Computed values

[optB86b-vdW] Au2 Cu1 In1 (I4/mmm, No. 139): formation energy = -0.08 eV per atom
[r2SCAN meta-GGA] GdCo2Ge2 (I4/mmm): net magnetic moment = 0.00 μB per atom
[r2SCAN+D3(BJ)] HfZrVTe6 (Cm), spins alternating (110) planes: net magnetic moment = 0.00 μB per atom
[mBJ] ordered Ga0.4Al0.6N (Imm2, No. 44), +2.25% shear strain between [001] and [100] (remark: doubtful): hole mass (harmonic mean over directions) = 0.717 m_e
[r2SCAN-L] Al3 Cu2 Ni1 (P4mm, No. 99) (remark: doubtful: it includes the strain energy of another functional's geometry): formation energy = -0.31 eV per atom
[DD-r2SCANH] Sb1 Sc1 Se3 (P2_1/m, No. 11), +0.8% biaxial strain in the (001) plane: computed band gap = 1.29 eV
[DFT (PBEsol)] Be3SeTe2 (Cc): hole mass (harmonic mean over directions) = 0.314 m_e
[DFT (PBEsol)] Cd1 Hg1 Se8 Si2 Tl4 (P-42m, No. 111): bulk modulus = 31 GPa